Calculated properties

Within PET-OMat-S (machine-learned potential), MnCoFe₂ [P4/mmm] (4:4 superlattice) is found to have a volume of 11.3 Å³ per atom.